Simulation summary

| compound | functional | calculated band gap Eg [eV] |
|---|---|---|
| cubic potassium hexachlorotellurate | HSE06 | 3.11 |